TaNb6In in No. 200
functional: WC
density of states within about 0.2 eV of the Fermi energy: 0.953 states/eV per atom

VFeO3 in No. 146
functional: MS1
density of states within about 0.2 eV of the Fermi energy: 0.366 states/eV per atom
spin polarization near the Fermi level: 95.03 %
maximum local spin moment: 3.805 μB

BaSrCu4 in No. 191
functional: rMS-RPBEl
density of states within about 0.2 eV of the Fermi energy: 0.444 states/eV per atom

YHfZn4 in No. 123, lattice parameters set to YHfCu4 values
functional: WC
density of states within about 0.2 eV of the Fermi energy: 0.761 states/eV per atom

Pt5Au in Cmmm
functional: DFT-LDA
density of states within about 0.2 eV of the Fermi energy: 1.436 states/eV per atom

SrPtSb2 in No. 65
functional: optB88-vdW
density of states within about 0.2 eV of the Fermi energy: 0.199 states/eV per atom

WAs2 in No. 12, (001) in-plane biaxial strain of +1%, no out-of-plane cell relaxation
functional: r2SCAN meta-GGA
density of states within about 0.2 eV of the Fermi energy: 0.385 states/eV per atom
E_strain: 3.779 meV/atom
half-trace of the in-plane stress tensor (compression negative): 3.369 GPa

TaNi5 in F-43m, +2.4% uniaxial strain along [111]
functional: GGA-PBEsol
density of states within about 0.2 eV of the Fermi energy: 0.758 states/eV per atom
E_strain: 6.499 meV/atom
uniaxial stress (+ tensile, − compressive): 7.503 GPa

HfWZr2C4 in No. 47, lattice parameters set to HfWTi2C4 values
functional: AM05
density of states within about 0.2 eV of the Fermi energy: 0.298 states/eV per atom

Ni6SiGa in No. 123
functional: r2SCAN meta-GGA
remark: doubtful: the average over energy may be far from the value at the Fermi level itself, and can even change the other way
density of states within about 0.2 eV of the Fermi energy: 0.570 states/eV per atom

Ta2V3Cr in No. 166
functional: HSE12s
density of states within about 0.2 eV of the Fermi energy: 0.452 states/eV per atom

DyCoSi in No. 129
functional: GGA-PBEsol
density of states within about 0.2 eV of the Fermi energy: 2.209 states/eV per atom
spin polarization near the Fermi level: -72.20 %
maximum local spin moment: 4.727 μB

Co5Al4Ge in No. 123
functional: DFT-LDA
density of states within about 0.2 eV of the Fermi energy: 0.540 states/eV per atom
spin polarization near the Fermi level: 24.53 %
maximum local spin moment: 0.524 μB

IrCu5 in No. 155
functional: optB88-vdW
density of states within about 0.2 eV of the Fermi energy: 0.443 states/eV per atom

Cu3Te in Pm-3m
functional: HISS+SOC
density of states within about 0.2 eV of the Fermi energy: 0.110 states/eV per atom

W2N in P63/mmc, -0.8% biaxial strain in the (0001) plane
functional: GGA-PBEsol
density of states within about 0.2 eV of the Fermi energy: 0.589 states/eV per atom
E_strain: 3.596 meV/atom
half-trace of the in-plane stress tensor (compression negative): -6.234 GPa

1T-PtSe2
functional: rVV10
density of states within about 0.2 eV of the Fermi energy: 0.268 states/eV per atom
mean Fermi speed: 3.964 10⁵ m/s

Cu2Al in Cmcm
functional: HSE06 hybrid DFT
density of states within about 0.2 eV of the Fermi energy: 0.242 states/eV per atom

CaCuO2 in No. 123, +1.5% [110] uniaxial strain, lateral dimensions fixed
functional: r2SCAN meta-GGA
density of states within about 0.2 eV of the Fermi energy: 0.176 states/eV per atom
mean Fermi speed: 6.713 10⁵ m/s
E_strain: 2.978 meV/atom
uniaxial stress (+ tensile, − compressive): 5.420 GPa

NiAs-type NbS, -2% [1-100] uniaxial strain
functional: HISS
density of states within about 0.2 eV of the Fermi energy: 0.482 states/eV per atom
mean Fermi speed: 7.588 10⁵ m/s
E_strain: 4.170 meV/atom
uniaxial stress (+ tensile, − compressive): -4.745 GPa

NbVS3Te in No. 156
functional: optB88-vdW
density of states within about 0.2 eV of the Fermi energy: 0.601 states/eV per atom
spin polarization near the Fermi level: 6.93 %
maximum local spin moment: 0.833 μB

MgHfIr2 in No. 225, lattice parameters set to MgTiIr2 values
functional: HSE06 hybrid DFT
density of states within about 0.2 eV of the Fermi energy: 0.021 states/eV per atom

TaWMoN3 in No. 146
functional: MS-PBEl
density of states within about 0.2 eV of the Fermi energy: 0.473 states/eV per atom

Co4PtAl5 in No. 123
functional: r2SCAN meta-GGA
density of states within about 0.2 eV of the Fermi energy: 0.291 states/eV per atom

HfNbRu2N4 in No. 156
functional: GGA-PBEsol
density of states within about 0.2 eV of the Fermi energy: 0.422 states/eV per atom
second-order elastic constant C11: 374.9 GPa
second-order elastic constant C12: 148.9 GPa
second-order elastic constant C13: 25.76 GPa
second-order elastic constant C33: 39.66 GPa
second-order elastic constant C44: -3.85 GPa

ScTi2B4 in No. 71
functional: BEEF-vdW
density of states within about 0.2 eV of the Fermi energy: 0.470 states/eV per atom

L10 VIr in No. 123
functional: r2SCAN meta-GGA
density of states within about 0.2 eV of the Fermi energy: 1.032 states/eV per atom
mean Fermi speed: 4.577 10⁵ m/s

ScRu2P2 in No. 139
functional: GGA-PBEsol
density of states within about 0.2 eV of the Fermi energy: 0.391 states/eV per atom
GH: 99.05 GPa
Young's modulus (Voigt–Reuss–Hill average): 255.6 GPa
second-order elastic constant C11: 353.1 GPa
second-order elastic constant C12: 145.3 GPa
second-order elastic constant C13: 122.2 GPa

Sc3RhZn2 in No. 123
functional: PBEsol+U
density of states within about 0.2 eV of the Fermi energy: 0.759 states/eV per atom

Hf2Ru in No. 164
functional: WC
density of states within about 0.2 eV of the Fermi energy: 1.205 states/eV per atom

CaAu5Zn in No. 119, lattice parameters set to SrAu5Zn values
functional: GGA-PBEsol
remark: doubtful
density of states within about 0.2 eV of the Fermi energy: 0.390 states/eV per atom

NiIr7 in Fm-3m
functional: r2SCAN meta-GGA
density of states within about 0.2 eV of the Fermi energy: 0.781 states/eV per atom
spin polarization near the Fermi level: -13.24 %
maximum local spin moment: 1.149 μB